We ran LDA on NbSiCSn [P3m1] and found that its volume is 16.2 Å^3/atom. We ran PBE on Au3NaS2 [C2/m] and found that its computed band gap is 1.10 eV. We ran PBEsol on Ge2Si3O10 [C2] (+1% biaxial strain in the (001) plane) and found that its computed band gap is 4.30 eV. When Cu2HgZr [Fm-3m] is calculated with PBE, the bulk modulus B_0 is 123 GPa.